diamond cubic silicon, substitutional Cd impurity, charge -1, spin 1/2, about Cs symmetry, nucleus: Si with 4 Si at 2.34 to 2.36 Å, 6.12 Å from the atom with the most spin
functional: PBEsol on HSE06 geometries
remark: sensitive to the k-mesh
spin-up minus spin-down electron count in the atom's Voronoi cell: 0.019 electrons